Simulation summary

r2SCAN+SOC gives RhIrTa (P6$_3$/mmc) a density of states within about 0.4 eV of the Fermi level of 0.615 states/eV per atom.
r2SCAN predicts that Rb substituting for Ba (14-fold site) in BaGe2P2 (P42mc) (1 in 8) has a lattice constant a of 7.651 Å, a lattice constant c of 8.587 Å, a mean distance from the doped site to its 14 nearest neighbours of 3.647 Å and a change in volume per atom of 0.322 %.